First-principles data

compound	system	functional	remark	result
P63/mmc Mo2GaC(0001) on P42/n Hf3Ge(110)	-	r2SCAN+rVV10	-	work of separation W_sep 5.08 J/m2; shortest film–substrate distance 2.71 Å; work function difference (film minus the substrate) 0.78 eV
I4/mmm In(110) on C2/m Y2Si2O7(110)	-	r2SCAN+rVV10 with HSE06 band edges	this method failed a lab check: a barrier's change between two metals on one substrate	n-type Schottky barrier 2.48 eV; p-type Schottky barrier 4.14 eV
InZn gate electrode on amorphous alumina	-	r2SCAN with HSE06 band edges	a learned potential made the glass; doubtful	p-type Schottky barrier 4.568 eV
cubic HfRu(110)/tetragonal barium peroxide (001)	-	r2SCAN+rVV10 with HSE06 band edges	this method failed a lab check: a barrier's change between two metals on one substrate	n-type Schottky barrier 3.16 eV; p-type Schottky barrier 0.70 eV
film of orthorhombic dicesium trisulfide (010) on tetragonal copper zinc germanium selenide (001)	-	r2SCAN+rVV10	-	work of separation W_sep 0.50 J/m2; shortest film–substrate distance 2.21 Å; interface dipole Δ -1.82 eV
crystalline Ni3Nb gate electrode on amorphous alumina, with 2 interfacial O atoms per nm²	-	r2SCAN with HSE06 band edges	a learned potential made the glass; doubtful	p-type Schottky barrier 3.739 eV
amorphous Sn0.8La0.2O1.9 on 4H-SiC	-	dielectric-dependent PBE0	a learned potential made the glass	calculated electronic band gap of the insulating layer 3.601 eV
ML tungsten disulfide in contact with AuIn2(111)	-	r2SCAN+rVV10 with HSE06 band edges	this method failed a lab check: a barrier's change between two contacts, against spectra	n-type Schottky barrier 0.548 eV; p-type Schottky barrier 1.519 eV
Im-3m Na(110) on Imma Zn2SnO4(010) [spinel (110)]	-	r2SCAN+rVV10 with HSE06 band edges	this method failed a lab check: a barrier's change between two metals on one substrate	n-type Schottky barrier 0.11 eV; p-type Schottky barrier 2.71 eV
film of cubic lanthanum bismuthide (100) on hexagonal yttrium disilicide (11-20)	-	r2SCAN+rVV10	-	work of separation W_sep 0.94 J/m2; shortest film–substrate distance 2.99 Å; work function difference (film minus the substrate) 0.12 eV
S in place of Ge or Si at the interface of C49-TiSi2(010) on Si0.5Ge0.5(001)	1.62×10¹⁴ per cm²	HSE06	a nearly equal site gives another shift; a lone dopant may differ; an idealized interface; the same calculation in r2SCAN failed its lab check	n-type SBH 0.51 eV; SBH for holes 0.42 eV
crystalline Nb3TiN4 gate electrode on amorphous hafnium silicate, with 7 interfacial O atoms per nm²	-	r2SCAN	a learned potential made the glass; this method failed its lab check	metal gate effective work function 5.898 eV